clean Cu(111) vs. methylated amorphous SiO$_{2}$ as a proxy for SiOCH, with Si-CH$_{3}$ and OH densities of 2.8 and 1.4 nm⁻², initial uptake of RuO4 after the inhibitor 1,3-dimethylimidazol-2-ylidene (100 Pa; a layer with a one-molecule gap in each cell wherever it stays), p$_{precursor}$ = 10 Pa | transition-state theory on rev-vdW-DF2//r²SCAN+rVV10 (no better than guessing on published processes) (remark: this method missed its lab check on sticking probabilities; first steps on ideal surfaces, not a film's selectivity; one patch of a glass that a learned potential made; the slab may have a lower form; this approach missed its lab check on selectivity; uptake on Cu(111) may be too high; uptake on SiOCH may be too low) | log10 of the uptake rate on Cu(111) over that on SiOCH (150 °C): 13.8 | log10 of the uptake rate on Cu(111) over that on SiOCH (250 °C): 11.9 | log10 of the uptake rate on Cu(111) over that on SiOCH (350 °C): 10.6